{"compound": "Rh12Pt2Co", "space_group": "I4/m, tetragonal", "method": "PET-OMat-S (machine-learned potential)", "elastic stiffness c44 [GPa]": 160.8, "highest phonon frequency at q = 0 for the cell used in the calculation [cm-1]": 221.3, "formation energy referenced to the I4/m phases of PtRh4 and CoRh4 [meV per atom]": -0.183, "Poisson's ratio (Voigt–Reuss–Hill average)": 0.264, "aggregate compressional wave velocity V_P [km s⁻¹]": 5.559, "transverse sound velocity v_t of the polycrystalline aggregate [km s⁻¹]": 3.151}
{"compound": "SnIn2MgO6", "space_group": "R3, rhombohedral", "method": "MACE-MPA-0 (machine-learned potential)", "elastic stiffness c44 [GPa]": 65.87, "Poisson's ratio (Voigt–Reuss–Hill average)": 0.294, "aggregate compressional wave velocity V_P [km s⁻¹]": 6.112, "transverse sound velocity v_t of the polycrystalline aggregate [km s⁻¹]": 3.300, "θ_D from elastic constants [K]": 474.5}
{"compound": "SrCa2Ga", "space_group": "P4/mmm", "method": "PET-OMat-S (machine-learned potential)", "elastic stiffness c44 [GPa]": 14.80, "Poisson's ratio (Voigt–Reuss–Hill average)": 0.245, "aggregate compressional wave velocity V_P [km s⁻¹]": 3.798, "transverse sound velocity v_t of the polycrystalline aggregate [km s⁻¹]": 2.208, "θ_D from elastic constants [K]": 221.2}
{"compound": "NiMnN2", "space_group": "I-42d, tetragonal", "method": "MACE-MPA-0 (machine-learned potential)", "elastic stiffness c44 [GPa]": 40.04, "Poisson's ratio (Voigt–Reuss–Hill average)": 0.370, "aggregate compressional wave velocity V_P [km s⁻¹]": 5.540, "transverse sound velocity v_t of the polycrystalline aggregate [km s⁻¹]": 2.518, "θ_D from elastic constants [K]": 393.3}
{"compound": "Zn3NbTi2", "space_group": "P4/mmm, tetragonal", "method": "PET-MAD-S 1.6 (machine-learned potential)", "elastic stiffness c44 [GPa]": 97.59, "Poisson's ratio (Voigt–Reuss–Hill average)": 0.320}
{"compound": "In2CuAsTe2", "space_group": "I-4m2, tetragonal", "method": "PET-OMat-S (machine-learned potential)", "elastic stiffness c44 [GPa]": 28.01, "Poisson's ratio (Voigt–Reuss–Hill average)": 0.303, "aggregate compressional wave velocity V_P [km s⁻¹]": 3.584, "transverse sound velocity v_t of the polycrystalline aggregate [km s⁻¹]": 1.906, "θ_D from elastic constants [K]": 202.6}
{"compound": "PbCoRuO6", "space_group": "P312, trigonal", "method": "CHGNet 0.3.0 (machine-learned potential)", "elastic stiffness c44 [GPa]": 17.87, "Poisson's ratio (Voigt–Reuss–Hill average)": 0.277, "aggregate compressional wave velocity V_P [km s⁻¹]": 3.150, "transverse sound velocity v_t of the polycrystalline aggregate [km s⁻¹]": 1.750, "θ_D from elastic constants [K]": 246.2}
{"compound": "CuMgNaF6", "space_group": "P312, trigonal", "method": "PBEsol", "elastic stiffness c44 [GPa]": 17.30, "largest on-site spin moment [Bohr magnetons]": 1.120, "Poisson's ratio (Voigt–Reuss–Hill average)": 0.278, "aggregate compressional wave velocity V_P [km s⁻¹]": 4.620, "transverse sound velocity v_t of the polycrystalline aggregate [km s⁻¹]": 2.562, "θ_D from elastic constants [K]": 365.6}
{"compound": "Y2AlIr3", "space_group": "R-3m", "method": "MACE-MPA-0 (machine-learned potential)", "elastic stiffness c44 [GPa]": 34.73, "highest phonon frequency at q = 0 for the cell used in the calculation [cm-1]": 313.4, "Poisson's ratio (Voigt–Reuss–Hill average)": 0.349, "aggregate compressional wave velocity V_P [km s⁻¹]": 4.225, "transverse sound velocity v_t of the polycrystalline aggregate [km s⁻¹]": 2.037, "θ_D from elastic constants [K]": 258.8}
{"compound": "K4InBr4Cl", "space_group": "I4/m", "method": "PET-OMAD-S (machine-learned potential)", "elastic stiffness c44 [GPa]": 4.03, "highest phonon frequency at q = 0 for the cell used in the calculation [cm-1]": 124.0, "formation energy referenced to the I4/m phases of K4InBr5 and K4InCl5 [meV per atom]": 4.503, "Poisson's ratio (Voigt–Reuss–Hill average)": 0.296, "aggregate compressional wave velocity V_P [km s⁻¹]": 2.878, "transverse sound velocity v_t of the polycrystalline aggregate [km s⁻¹]": 1.548}
{"compound": "V3MnGa2C2", "space_group": "P3m1", "method": "SevenNet-l3i5 (machine-learned potential)", "elastic stiffness c44 [GPa]": 57.76, "Poisson's ratio (Voigt–Reuss–Hill average)": 0.360}
{"compound": "HfGeO4 (hafnium germanate)", "space_group": "I4_1/amd, tetragonal", "method": "MACE-MPA-0+D3(BJ) (machine-learned potential)", "elastic stiffness c44 [GPa]": 77.39, "Poisson's ratio (Voigt–Reuss–Hill average)": 0.332, "aggregate compressional wave velocity V_P [km s⁻¹]": 6.506, "transverse sound velocity v_t of the polycrystalline aggregate [km s⁻¹]": 3.265, "θ_D from elastic constants [K]": 480.4}
{"compound": "Pd2Y3", "space_group": "P4/mbm, tetragonal", "method": "MEAM (force field)", "elastic stiffness c44 [GPa]": 80.48, "Poisson's ratio (Voigt–Reuss–Hill average)": 0.265, "aggregate compressional wave velocity V_P [km s⁻¹]": 4.936, "transverse sound velocity v_t of the polycrystalline aggregate [km s⁻¹]": 2.793, "θ_D from elastic constants [K]": 323.8}
{"compound": "BiGaTe2", "space_group": "R-3m, rhombohedral", "method": "PBEsol", "elastic stiffness c44 [GPa]": 47.87, "Poisson's ratio (Voigt–Reuss–Hill average)": 0.199, "aggregate compressional wave velocity V_P [km s⁻¹]": 3.236, "transverse sound velocity v_t of the polycrystalline aggregate [km s⁻¹]": 1.985, "θ_D from elastic constants [K]": 210.6}
{"compound": "Ga4Mn5V", "space_group": "P4/mmm, tetragonal", "method": "PET-OMat-S (machine-learned potential)", "elastic stiffness c44 [GPa]": 69.86, "Poisson's ratio (Voigt–Reuss–Hill average)": 0.274, "aggregate compressional wave velocity V_P [km s⁻¹]": 4.687, "transverse sound velocity v_t of the polycrystalline aggregate [km s⁻¹]": 2.614, "θ_D from elastic constants [K]": 367.0}
{"compound": "RhRu4Sc5", "space_group": "P4/mmm, tetragonal", "method": "PET-MAD-S 1.6 (machine-learned potential)", "elastic stiffness c44 [GPa]": 44.23, "Poisson's ratio (Voigt–Reuss–Hill average)": 0.302, "aggregate compressional wave velocity V_P [km s⁻¹]": 5.265, "transverse sound velocity v_t of the polycrystalline aggregate [km s⁻¹]": 2.803, "θ_D from elastic constants [K]": 367.5}
{"compound": "SrPdCuGe2", "space_group": "I-4m2", "method": "PET-OMAD-S (machine-learned potential)", "elastic stiffness c44 [GPa]": 40.09, "Poisson's ratio (Voigt–Reuss–Hill average)": 0.302, "aggregate compressional wave velocity V_P [km s⁻¹]": 4.248, "transverse sound velocity v_t of the polycrystalline aggregate [km s⁻¹]": 2.263, "θ_D from elastic constants [K]": 283.4}
{"compound": "SnPd2Sc2", "space_group": "R-3m, rhombohedral", "method": "MACE-MPA-0 (machine-learned potential)", "elastic stiffness c44 [GPa]": 27.94, "Poisson's ratio (Voigt–Reuss–Hill average)": 0.389, "aggregate compressional wave velocity V_P [km s⁻¹]": 3.978, "transverse sound velocity v_t of the polycrystalline aggregate [km s⁻¹]": 1.694, "θ_D from elastic constants [K]": 215.1}
{"compound": "KInH", "space_group": "R-3m", "method": "PET-MAD-S 1.6 (machine-learned potential)", "elastic stiffness c44 [GPa]": 9.06, "Poisson's ratio (Voigt–Reuss–Hill average)": 0.235, "aggregate compressional wave velocity V_P [km s⁻¹]": 3.317, "transverse sound velocity v_t of the polycrystalline aggregate [km s⁻¹]": 1.953, "θ_D from elastic constants [K]": 217.7}
{"compound": "SnGaPt4", "space_group": "P4/mmm, tetragonal", "method": "MACE-MPA-0 (machine-learned potential)", "elastic stiffness c44 [GPa]": 40.81, "Poisson's ratio (Voigt–Reuss–Hill average)": 0.390}
{"compound": "AlCu2Co", "space_group": "R3m, rhombohedral", "method": "PET-OMat-S (machine-learned potential)", "elastic stiffness c44 [GPa]": 52.26, "Poisson's ratio (Voigt–Reuss–Hill average)": 0.334, "aggregate compressional wave velocity V_P [km s⁻¹]": 5.298, "transverse sound velocity v_t of the polycrystalline aggregate [km s⁻¹]": 2.646, "θ_D from elastic constants [K]": 383.4}
{"compound": "NiAsO4", "space_group": "I4_1md, tetragonal", "method": "MACE-MPA-0 (machine-learned potential)", "remark": "doubtful: the cell is unstable against strain in DFT", "elastic stiffness c44 [GPa]": 83.34, "Poisson's ratio (Voigt–Reuss–Hill average)": 0.318, "aggregate compressional wave velocity V_P [km s⁻¹]": 6.801, "transverse sound velocity v_t of the polycrystalline aggregate [km s⁻¹]": 3.513, "θ_D from elastic constants [K]": 548.7}
{"compound": "MgV4AlC2", "space_group": "P-6m2", "method": "PET-OMat-S (machine-learned potential)", "elastic stiffness c44 [GPa]": 78.76, "Poisson's ratio (Voigt–Reuss–Hill average)": 0.225, "aggregate compressional wave velocity V_P [km s⁻¹]": 7.342, "transverse sound velocity v_t of the polycrystalline aggregate [km s⁻¹]": 4.373, "θ_D from elastic constants [K]": 618.2}
{"compound": "Bi2ZnPd9", "space_group": "P4/mmm, tetragonal", "method": "PET-MAD-S 1.6 (machine-learned potential)", "elastic stiffness c44 [GPa]": 52.15, "Poisson's ratio (Voigt–Reuss–Hill average)": 0.352}